Hf₂ZrSe₆ (hafnium zirconium selenide), free-standing 2D crystal, under an in-plane biaxial strain of -3%; PBEsol; energy relative to the unstrained cell 19.61 meV/atom; mean in-plane stress, positive in tension -2.046 N/m
YSc2AlN4 (I-4m2), -1.5% biaxial strain in the (001) plane; PET-OMat-S (machine-learned potential); energy relative to the unstrained cell 6.417 meV/atom; mean in-plane stress, positive in tension -5.977 GPa
Li₂Sn₂O₅ (lithium tin oxide) (Ccc2), [010] axis strained uniaxially by +0.5%; rigid-ion Morse (force field); energy relative to the unstrained cell 0.054 meV/atom; uniaxial stress, positive in tension 0.227 GPa
ordered ZnGa₀.₅Al₁.₅O₄ (Cm), -0.75% isotropic strain within the (001) plane; PBE; energy relative to the unstrained cell 0.959 meV/atom; mean in-plane stress, positive in tension -1.791 GPa